Simulation summary

Re at the Σ17 (530)[001] symmetric tilt grain boundary in bcc Mo, one solute atom per 0.87 nm² by PBEsol (remark: the same calculation in r2SCAN missed its lab check) → segregation energy at the preferred site with respect to the substitutional position in bulk Mo (negative = exothermic) -0.31 eV